First-principles data

Crystal & Case & Functional & Remark & Result \\
\hline
gaseous 4-NCC6H4NH2 & name: 4-aminobenzonitrile & ωB97M-V//ωB97X-D3(BJ) & - & C 2p weight in the hole orbital created by vertical ionization 63 %; N 2p weight in the hole orbital created by vertical ionization 35 %; r.m.s. radius of the orbital that loses an electron on vertical ionisation 2.4 Å \\
initially clean Mo(110) with 4.8 H atoms added per nm² & recoil ejection of Mo from the surface, kick along the outward normal to the Mo atom, which has 10 Mo-Mo and 2 Mo-H bonds to the surface and lies 1.10 Å below the highest atom, 0.84 nm² cell at 0 K & r²SCAN molecular dynamics & not checked against measurements & estimated outward translational energy of the desorbed Mo atom after a recoil of 8.122 eV 0.30 eV; estimated outward translational energy of the desorbed Mo atom after a recoil of 10.78 eV 3.04 eV \\